Crystal  Symmetry  System  Functional  Remark  Formation enthalpy [eV]  experimental value
HfZrSe2Te2  P-3m1  neutral Se vacancy, 24-atom cell, from the pure elements  optB88-vdW  doubtful: it includes the strain energy of another functional's geometry  3.76  -
Pd  Fm-3m  neutral Pd vacancy, 27-atom cell, from the pure elements  DFT-PBEsol  -  1.54  Pd (fcc, Fm-3m): vacancy formation energy = 1.85 eV
ordered Sn0.125Si0.875C  Pm, monoclinic  C_Si⁰ (site 5 of 7), 32-atom supercell, elemental reference states  PBE+D3(BJ)  doubtful: it includes the strain energy of another functional's geometry  4.48  -
chalcopyrite ZnGeAs2  -  Ge_i⁰, 32-atom supercell, elemental reference states  DFT-PBEsol  doubtful: it includes the strain energy of another functional's geometry  2.30  -
GaSiGe2  P1  neutral Ge interstitial, 32-atom cell, from the pure elements  optB86b-vdW  doubtful: it includes the strain energy of another functional's geometry  1.63  -
YRu2Si2  I4/mmm, tetragonal  V_Ru⁰, 25-atom supercell, elemental reference states  DFT-r2SCAN  -  2.63  -
β-CoAl  -  V_Co⁰, Co-rich limit, 32-atom supercell  DFT-PBE  -  1.29  -
C49-TiSi2  -  V_Si⁰ (8-fold site), Si-rich limit, 30-atom supercell  DFT-PBEsol  -  1.56  -